Computed values

Crystal & Space group & System & experiment & Method & Remark & Result \\
\hline
silver scandium aluminum selenide (AgSc$_{4}$AlSe$_{8}$) & #111 & +2.4% [100] uniaxial strain & - & PBEsol & doubtful & harmonic mean of the directional hole effective masses 1.110 m0 \\
copper thiochromite & #12 & - & CuCr2S4 (spinel, Fd-3m): saturation moment per atom 0.71 μB (approximate value) & SCAN & not the ground state & magnetic moment 0.4 μB/atom \\